Simulation summary

1. trigonal ordered HgS0.5Se0.5 (11-20) surface [P3m1], 10.6 Å thick layer: r²SCAN+D4 (remark: doubtful: it includes the strain energy of another functional's geometry) surface energy 0.27 J/m2
2. hexagonal vanadium(II) selenide (VSe) [P6_3/mmc], (11-20) surface, 5.5 Å thick layer: PW91 (remark: not the ground state; doubtful: it includes the strain energy of another functional's geometry) surface energy 0.64 J/m2
3. tetragonal WO3 [P4/ncc], (100) surface, 5.3 Å film: PET-MAD-S 1.6 (machine-learned potential) surface energy 0.86 J/m2
4. trigonal AuCu3Sn4 (10-10) surface [P-3m1], 3.7 Å thick layer: PBE+D3(BJ) (remark: doubtful: it includes the strain energy of another functional's geometry) surface energy 0.94 J/m2